Calculated properties

Calculations on trimethylaluminium adsorbed on a full inhibitor layer of bis(dimethylamino)dimethylsilane (bound by SiMe2(NMe2)2 + H* → SiC4H12N* + C2H7N; 2.1 per nm²) on amorphous SiO2 surface bearing 4.1 OH groups per nm² (in-plane cell area 1.45 nm², pressure of the gas 10 Pa) with transition-state theory on ωB97M-V//r²SCAN+rVV10 (remark: not checked against measurements; one patch of a glass that a learned potential made; the slab has a lower form; with estimated vibrations) yield a log10(equilibrium coverage) of the molecularly adsorbed species at 250 °C, as a fraction of sites and with reactions neglected of -2.2.